At the rev-vdW-DF2 level, single O atom on the Ru(10-15) surface bearing 2.4 MeC(NMe)2 per nm² (1.69 nm² cell, Me-amd: N,N'-dimethylacetamidinate) shows a shortest O–Ru bond length between adsorbate and surface of 1.90 Å.